DFT results

RbTaI<sub>6</sub> [R-3m] was studied in SCAN, where its electron band mass equals 1.92 mₑ.
Within GLLB-SC, C<sub>2</sub>H<sub>6</sub>Hg [P2<sub>1</sub>/c] is found to have an electron band mass of 1.36 mₑ.
Within rev-vdW-DF2, C<sub>2</sub>N<sub>2</sub>Te<sub>2</sub> [P2<sub>1</sub>2<sub>1</sub>2<sub>1</sub>] (at 2 GPa) is found to have an electron band mass of 1.36 mₑ.
NaMnPO5 [P-1] (+4.5% shear strain between [001] and [010]) was studied in DFT (PBEsol) (remark: doubtful), where its electron band mass equals 1.64 mₑ.
LiFeBr<sub>2</sub>I<sub>2</sub> [C2] was studied in r2SCAN+rVV10 (remark: doubtful), where its electron band mass equals 6.95 mₑ.
LuAlO<sub>3</sub> (LuAP) [R3m] was studied in DFT (PBEsol), where its electron band mass equals 1.26 mₑ.
MgIn<sub>2</sub>ZrN<sub>4</sub> [Pmm2] was studied in r2SCAN meta-GGA, where its electron band mass equals 0.14 mₑ.
NiPtF<sub>6</sub> [P312] was studied in r2SCAN meta-GGA, where its electron band mass equals 1.87 mₑ.
Within r2SCAN+D3(BJ), As<sub>2</sub>S<sub>2</sub>Se [R-3m] (remark: doubtful) is found to have an electron band mass of 0.19 mₑ.
Within AM05, HfTa2WO10 [P4] (at 10 GPa) is found to have an electron band mass of 1.82 mₑ.
Mg3Zn5S6Te2 [P3m1] was studied in DFT (PBEsol), where its electron band mass equals 0.18 mₑ.
SbScO3 [R3m] was studied in r2SCAN+rVV10, where its electron band mass equals 0.60 mₑ.